DFT results

ordered AlP0.75As0.25 (I-42m, tetragonal), +0.5% biaxial strain in the (001) plane; HSE06@PBE; calculated smallest direct gap: 2.168 eV
AlBiO4 (P3221); mBJ; mean electron mass: 0.82 m_e
HfReS2Se2 (P3m1, trigonal), -1.5% biaxial strain in the (0001) plane; rev-vdW-DF2; volume: 21 Å³/atom
PbSnAsBi (R3m, rhombohedral); GGA-PBE; density of states within about 0.2 eV of the Fermi level: 0.435 states/eV per atom; mean Fermi velocity: 6.945 10⁵ m/s
CSi7 (R3, rhombohedral); GGA-PBE; density of states within about 0.2 eV of the Fermi level: 0.133 states/eV per atom
ordered Si0.5Ge0.5O2 (P-42_1m, tetragonal); r²SCAN; energy of formation: -2.4 eV/atom
Sn2SiGeO8 (Pmmm); MACE-MPA-0 (machine-learned potential); volume: 11 Å³/atom
zinc-blende HfC (F-43m); GLLB-SC; calculated band gap: 1.1 eV